Computed values

Compound & Space group & Case & Functional & Result & lab value \\
\hline
In3Ag5O4 & C2/m, #12 & at 12 GPa & DFT-PBEsol & volume 16 Å³ per atom & - \\
Ga3Te2S & P-3m1 & P3m1 order with 17% unlike pairs & DFT-PBEsol & formation energy -0.3 eV per atom & - \\
GeSiCSn & P3m1, #156 & - & LDA+SOC & calculated band gap 0.0 eV & - \\
W3CP2 & R32, #155 & constrained to the Ta3CP2 lattice & DFT-PBEsol & density of states within about 0.2 eV of the Fermi level 0.458 states/eV per atom; shear modulus (Hill average) 118.8 GPa; Young's modulus (Hill average) 296.1 GPa; elastic constant C11 314.2 GPa; elastic constant C12 109.4 GPa; elastic constant C13 125.6 GPa & - \\
InAu2Sb3 & P3m1, #156 & - & PET-OMAD-S (machine-learned potential) & formation energy 0.1 eV per atom & - \\
ZrO2 & P4_2/nmc, #137 & -1.6% [100] uniaxial strain & GW (G0W0 from LDA) & calculated band gap 5.7 eV & unstrained ZrO2 (tetragonal, P42/nmc): band gap 5.8 eV \\
ZrSi5N8 & I-4 & -0.8% uniaxial strain along [100] & GFN1-xTB (tight binding) & volume 11 Å³ per atom & - \\
Mg4ZrSnO8 & P2/m, #10 & +4.5% biaxial (001) strain at constant perpendicular cell length & rev-vdW-DF2 & hole mass (harmonic mean over directions) 2.301 m_e & - \\
Co3Au3Sn2 & P-6m2, #187 & -1.5% equibiaxial strain in (0001) & DFT-PBEsol & volume 15 Å³ per atom & - \\
AlB2-type ScB2 & - & -1% [1-100] uniaxial strain & DFT (r2SCAN) & lowest optical phonon at the zone centre (negative if imaginary) 418.7 cm⁻¹ & - \\
α-quartz SiO2 & P3221 & - & non-SCC DFTB (tight binding) & energy relative to the C2/c structure -6.82 meV/atom & - \\
VPtTe4 & P2/m, #10 & -3% equibiaxial strain in (100) & PBE+D3(BJ) & density of states within about 0.2 eV of the Fermi level 0.495 states/eV per atom; spin polarisation near the Fermi level 37.59 %; largest spin moment on one atom 1.508 μB; energy relative to the unstrained cell 13.22 meV/atom; mean in-plane stress, positive in tension -2.786 GPa & - \\
rock-salt ScN & - & -3% equibiaxial strain in (001) & DFT-PBEsol & density of states within about 0.2 eV of the Fermi level 0.036 states/eV per atom; energy relative to the unstrained cell 34.59 meV/atom; mean in-plane stress, positive in tension -17.56 GPa & - \\
Al3BP4 & R3m, #160 & - & DFT-PBEsol & hole mass (harmonic mean over directions) 0.343 m_e & - \\
La4Al3FeO12 & Im-3m, #229 & +2.4% biaxial (001) strain at constant perpendicular cell length & DFT-PBE & mean distance to the nearest neighbour 2.070 Å; shortest distance from Al to its first shell of neighbours 1.851 Å; longest distance from Al to its first shell of neighbours 1.954 Å & - \\
Na3LiV2O7 & C222_1, #20 & - & PBE+U & net magnetic moment 0.0 μB per atom & - \\